Simulation summary

Q: What does LAK give for PbHg2MgTe4 (R3m) (remark: doubtful: it includes the strain energy of another functional's geometry)?
A: The energy of formation is -0.31 eV/atom.

Task: estimate the PBEsol+D3(BJ) result for AgSb₂Br₁₂ (P1̄, triclinic) (remark: doubtful: it includes the strain energy of another functional's geometry).
Answer: energy of formation -0.60 eV/atom